DFT results

* near-interfacial O_i defect in an a-HfO<sub>2</sub>/a-In<sub>3</sub>GaZn<sub>2</sub>O<sub>8</sub> stack, 4.3 Å into amorphous In<sub>3</sub>GaZn<sub>2</sub>O<sub>8</sub> from interface 2, bonded to 1 In + 2 O at charge +2 and to 3 In + 1 Zn at charge -2: TASK (remark: one site in one model; one charge is only metastable; the glass itself may hold the carrier; its depth differs with its charge; the same calculation in HSE06 missed its lab check) transition level above valence band of amorphous In3GaZn2O8 (+1/0) -0.68 eV
* near-interfacial O_i defect in an a-Al<sub>2</sub>O<sub>3</sub>/a-In<sub>3</sub>GaZn<sub>2</sub>O<sub>8</sub> stack, 0.3 Å into amorphous Al<sub>2</sub>O<sub>3</sub> from interface 1, bonded to 3 Al at charge 0 and to 3 Al + 1 In at charge -2: HSE06 (remark: one site in one model; a metastable level; the defect moves or rebonds away from this site; its depth differs with its charge; this method missed its lab check) transition level above valence band of amorphous In3GaZn2O8 (-1/-2) 1.55 eV, transition level below conduction band of amorphous In3GaZn2O8 (-1/-2) 0.71 eV, transition level above valence band of amorphous Al2O3 (-1/-2) 1.39 eV, transition level below conduction band of amorphous Al2O3 (-1/-2) 4.04 eV